Formula, Space group, Theory, Orientationally averaged effective hole mass (harmonic average) [mₑ], VRH shear modulus G [GPa], Young's modulus E in the Hill approximation [GPa], Second-order elastic constant C11 [GPa], Second-order elastic constant C12 [GPa]
rhombohedral GePt2SiTi2, R3m, GGA-PBEsol, 0.698, 68.83, 182.3, 278.8, 127.8